{"compound": "Cu10SrZr", "space_group": "#47", "system": "point defect Zn_Cu (site 2 of 5), 1/20 substitution", "method": "HSE06", "substitution energy [eV]": -0.27}
{"compound": "B3Fe2", "space_group": "#194", "method": "AM05", "D(E) averaged from about 0.4 eV below to about 0.4 eV above EF [states/eV per atom]": 0.380}
{"compound": "CaNiO3", "space_group": "#140", "system": "(1 0 0) slab, 5.0 Å slab", "method": "HSE06", "ionisation energy [eV]": 6.11}
{"compound": "Ir5InGa4", "space_group": "P4/mmm", "system": "(110) surface, 8.5 Å film", "method": "LDA", "remark": "doubtful: it includes the strain energy of another functional's geometry", "specific surface energy [J/m^2]": 1.96}
{"compound": "Nb2V2C3", "space_group": "C2/m", "system": "(001) surface, 10.0 Å film", "method": "HSE06", "remark": "doubtful: it includes the strain energy of another functional's geometry", "specific surface energy [J/m^2]": 2.40}
{"compound": "Ge2NbSb2V", "space_group": "#99", "system": "neutral point defect Sb_V, 24 atoms per supercell", "method": "rev-vdW-DF2", "D(E) averaged from about 0.4 eV below to about 0.4 eV above EF [states/eV per atom]": 0.461}
{"compound": "CaGa2GePd", "space_group": "#107", "method": "vdW-DF3-opt1", "mean atomic volume [A^3/atom]": 18.9}
{"compound": "CaMnNiP2", "space_group": "#119", "system": "(1 0 0) slab, 7.5 Å slab", "method": "PBEsol", "specific surface energy [J/m^2]": 1.64}